r2SCAN+rVV10 predicts that Rb2KZnCl5 [I4/mcm] has a nearest neighbours (Zn–Cl) of 2.25 Å, a nearest neighbours (Rb–Cl) of 3.19 Å and a nearest neighbours (K–Cl) of 3.51 Å. r²SCAN gives CaYPdGa [F-43m, cubic] a nearest neighbours (Ca–Ga) of 3.07 Å, a nearest neighbours (Ca–Pd) of 3.07 Å and a nearest neighbours (Y–Pd) of 3.07 Å. r²SCAN gives pseudo-hollandite RbCr5Se8 a nearest neighbours (Cr–Se) of 2.49 Å and a nearest neighbours (Rb–Se) of 3.54 Å. r²SCAN gives ScRuZn4 [F-43m] a nearest neighbours (Zn–Zn) of 2.46 Å, a nearest neighbours (Ru–Zn) of 2.90 Å and a nearest neighbours (Sc–Zn) of 2.91 Å. r2SCAN+rVV10 gives CaY2Te4 [Imma] a nearest neighbours (Y–Te) of 3.03 Å and a nearest neighbours (Ca–Te) of 3.10 Å. r²SCAN gives ZnInGa3 [I4mm, tetragonal] a nearest neighbours (Zn–Ga) of 2.47 Å and a nearest neighbours (Zn–In) of 3.13 Å. r2SCAN+rVV10 predicts that PtPuBr6 [C2/m, monoclinic] has a nearest neighbours (Pt–Br) of 2.46 Å and a nearest neighbours (Pu–Br) of 2.68 Å. r2SCAN+rVV10 predicts that Na2NpCl6 [P42/mnm] has a nearest neighbours (Np–Cl) of 2.61 Å and a nearest neighbours (Na–Cl) of 2.75 Å.